Simulation summary

Compound & Symmetry & Case & Functional & Remark & Energy of formation [eV/atom] & measured \\
\hline
rhombohedral LuScPCl & R3m & - & DFT-PBEsol & - & -1.51 & - \\
TiMoTe4 & Pmn21 & sheet, 1 layer & DFT (LDA) & doubtful: it includes the strain energy of another functional's geometry & -0.33 & - \\
orthorhombic BaFe2S3 & Cmcm & - & DFT-PBE & doubtful & -1.01 & - \\
GeSiO4 & I41md & - & SevenNet-l3i5 (machine-learned potential) & - & -2.09 & - \\
monoclinic Al2Cu & P2/m & - & PET-OMat-S (machine-learned potential) & - & -0.08 & Al2Cu (θ, I4/mcm): formation enthalpy = -40.2 kJ/mol \\
orthorhombic CdZnSnO4 & Imma & - & SevenNet-l3i5 (machine-learned potential) & - & -1.29 & - \\
orthorhombic Ta2NbC3 & Immm & - & PET-MAD-S 1.6 (machine-learned potential) & - & -0.73 & - \\
trigonal K2Hg7 & P-3m1 & - & MACE-MPA-0 (machine-learned potential) & - & -0.22 & - \\
half-Heusler LuAuSn & - & - & vdW-DF-C09 & doubtful: it includes the strain energy of another functional's geometry & -0.76 & - \\
rutile tin dioxide & P42/mnm & - & revTPSS & doubtful: it includes the strain energy of another functional's geometry & -1.81 & formation enthalpy = -580.7 kJ/mol, or -2.006 eV/atom (tetragonal, 298 K) \\
orthorhombic TiNiGe2 & Pmn21 & - & DFT-PBEsol & - & -0.40 & - \\
orthorhombic Bi2SO5 & Aem2 & - & PBE+D3(BJ) & - & -1.32 & - \\